Simulation summary

## Al2Ti (Cmmm), stoichiometric crystal, with the a axis shorter than b
r²SCAN + transition-state theory with r²SCAN vibrations results
remark: this method missed its lab check on diffusion in compounds; uses lower magnetic states in which it wasn't relaxed; a lower path may exist
activation energy for net-transport (not tracer) diffusion of Ti along the b axis at 300 °C: 3.88 eV
log10 of the mass-transport (non-tracer) diffusion coefficient of Ti along the b axis in cm²/s at 100 °C: -52.8
log10 of the mass-transport (non-tracer) diffusion coefficient of Ti along the b axis in cm²/s at 300 °C: -34.6
log10 of the mass-transport (non-tracer) diffusion coefficient of Ti along the b axis in cm²/s at 400 °C: -29.5
pre-exponential D0 for net mass transport of Ti along [010], non-tracer: 0.4 cm²/s
activation volume of the non-tracer, net-transport diffusivity of Ti in the [010] direction: 0.96 atomic volumes

## Si2Ti (Fddd), stoichiometric crystal, with a the shortest axis and c the longest
r²SCAN + transition-state theory with r²SCAN vibrations results
remark: this method missed its lab check on diffusion in compounds; leaves out a mechanism that could be faster; a lower path may exist
activation energy for net-transport (not tracer) diffusion of Ti along the b axis at 300 °C: 4.91 eV
log10 of the mass-transport (non-tracer) diffusion coefficient of Ti along the b axis in cm²/s at 100 °C: -64.8
log10 of the mass-transport (non-tracer) diffusion coefficient of Ti along the b axis in cm²/s at 300 °C: -41.7
log10 of the mass-transport (non-tracer) diffusion coefficient of Ti along the b axis in cm²/s at 400 °C: -35.3
pre-exponential D0 for net mass transport of Ti along [010], non-tracer: 30 cm²/s
activation volume of the non-tracer, net-transport diffusivity of Ti in the [010] direction: 0.80 atomic volumes